DFT results

crystal, symmetry, case, functional, remark, result
Au3Ag4, Immm, "(010) surface plane, film thickness 10.2 Å", DFT-HSE06, -, computed electronic band gap 0.00 eV
SbSeCl, C2/m, "nanosheet, 1L", DFT (LDA), doubtful: it includes the strain energy of another functional's geometry, E_form -0.54 eV per atom
MgZn5O6, C2/m, "(100) surface plane, film thickness 12.8 Å", r²SCAN+D4, -, E_vac − E_CBM 3.52 eV
MoSi2-type Au2Al, -, -, DFT-r2SCAN, -, density of states within about 0.4 eV of the Fermi energy 0.225 states/eV per atom
La2AgCu3As4, C222, "Zn_As defect (site 2 of 3), 1/12 substitution", DFT-r2SCAN, -, substitutional energy 0.37 eV
Sc4GaTe2Se, P2/m, "Ga_Sc^{0} defect (next to 2 Ga, 1 Se and 3 Te), 32 atoms/cell", r²SCAN+SOC, -, density of states within about 0.4 eV of the Fermi energy 0.382 states/eV per atom
HfSnGe2O8, Cmmm, -, DFT-PBEsol, -, computed lowest direct band-gap energy E_dir 1.761 eV
Ca4H3F5, P-43m, -, HSE06+BSE, -, lowest direct exciton binding energy 2.084 eV; lowest optically allowed excitonic transition energy 4.726 eV; onset energy of strong light absorption (abs. coeff. 10/μm) 4.517 eV; reflectivity at 589 nm 7.033 %; n at 589 nm 1.722
TaNbMo2C2, P3m1, "Sc_Ta defect, 1/4 substitution", DFT-PBEsol, -, substitutional energy 0.12 eV
Zr2CrN3, Immm, "(010) surface plane, film thickness 9.0 Å", r²SCAN+rVV10, doubtful, electron spin polarization in an energy window around E_F -10.01 %
EuCoGe3, I4mm, "(100) surface plane, film thickness 6.4 Å", DFT-HSE06, doubtful, density of states within about 0.2 eV of the Fermi energy 0.214 states/eV per atom; electron spin polarization in an energy window around E_F 36.81 %
K4Ag2SbBi, Amm2, -, DFT-HSE06, -, computed electronic band gap 1.48 eV
LaPd6Si4, P-6m2, "Bi_Si defect (9-fold site), 1/12 substitution", sX-LDA, -, density of states within about 0.4 eV of the Fermi energy 0.407 states/eV per atom
Ti2Ru2NiAl, P3m1, "neutral Ni-on-Al antisite, 36-atom cell", DFT-PBEsol, -, density of states within about 0.4 eV of the Fermi energy 0.665 states/eV per atom
TaS2, R-3m, "Te_S defect (site 2 of 2), 1/16 substitution", HISS, -, density of states within about 0.4 eV of the Fermi energy 0.356 states/eV per atom
4H(a)-TaSe2, -, "Mg_Ta defect (site 3 of 3), 1/16 substitution", r²SCAN+D3(BJ), -, density of states within about 0.4 eV of the Fermi energy 0.585 states/eV per atom
Y3AlSe2, Immm, "(001) surface plane, film thickness 6.3 Å", BLYP, -, electron work function 2.84 eV
Mn2Au9Ag, P4/mmm, "In substituting for Au (site 4 of 4), 1 in 18", DFT-PBEsol, not the ground state, unit-cell parameter a 4.047 Å; unit cell dimension c 12.28 Å; ⟨d⟩ from the doped site to its 12 NNs 2.898 Å; relative variation of the volume per atom 0.912 %
CaScBi2, R-3m, "Sn substituting for Bi, 1 in 14", DFT-r2SCAN, -, substitutional energy 0.28 eV
Y6CoCu5, Immm, -, DFT-PBEsol, -, density of states within about 0.4 eV of the Fermi energy 0.713 states/eV per atom; Voigt–Reuss–Hill shear modulus 37.25 GPa; polycrystalline Young's modulus (Hill) 96.95 GPa; ν_H 0.301; polycrystalline longitudinal elastic wave velocity v_l 4.522 km s⁻¹; polycrystalline transverse sound velocity 2.412 km s⁻¹
Y2CoAl, P4/mmm, "(110) surface plane, film thickness 4.8 Å", PBEsol+SOC, -, computed electronic band gap 0.00 eV
Nb3Ge2, P4/mbm, "(100) surface plane, film thickness 13.6 Å", r²SCAN+D3(BJ), -, electron work function 4.24 eV
Cd3HgZn2S6, P3m1, "P_S defect (site 5 of 6), 1/18 substitution", DFT-PBEsol, doubtful, cell spin magnetic moment 0.338 μ_B; maximum local spin moment 0.054 μ_B
In2Ga4Te5Se, -, "V_Te^{0} defect (site 5 of 5) in a sheet, 36 atoms/cell", DFT (LDA), doubtful, E_vac − E_CBM 4.08 eV